DFT results

Task: estimate the DFT-r2SCAN result for Co8Ga (No. 139).
Answer: cell volume per atom 11.1 Å³ per atom

Q: What does DFT-r2SCAN give for Ca5Zn7Mo6O30 (No. 1)?
A: The cell volume per atom is 12.8 Å³ per atom.

Task: estimate the DFT-HSE06 result for TlBi7In3IrTa4O28 (No. 1).
Answer: cell volume per atom 14.1 Å³ per atom

Q: What does r2SCAN+rVV10 give for Ta12SnSe3 (No. 99)?
A: The cell volume per atom is 18.6 Å³ per atom.